DFT results

PBEsol on HSE06 geometries run on c-In2O3, O interstitial next to Mo on the In site, charge 0, spin 1/2, on the In site with 6 O at a mean 2.19 Å, about C1 symmetry, nucleus: In with 7 O at 2.14 to 2.30 Å, 3.52 Å from the atom with the most spin finished: quadrupole coupling eQVzz/h of ¹¹⁵In = 123 MHz, net spin on the atom (in its Voronoi cell) = 0.008 electrons
DFT-r2SCAN run on non-crystalline Ga-Zn oxide of metal composition Ga:Zn = 1:1, O atom (bonded to 1 Ga and 2 Zn; 3.38 Å from the defect) at an O vacancy (charge +2; the missing O was bonded to 4 Zn; nearest metals Zn at 1.8 Å, Zn at 2.1 Å, Zn at 2.4 Å, Zn at 2.5 Å and Ga at 3.0 Å) (remark: not checked against measurements; a learned potential made the glass; without the cell's charged background, about 0.2 eV higher per unit of positive charge; with the core hole its sign may differ) finished: initial-state O 1s binding-energy shift (relative to its element's mean in the defect-free film) = 0.27 eV, initial-state O 1s binding-energy shift (relative to the same atom without the defect) = 0.20 eV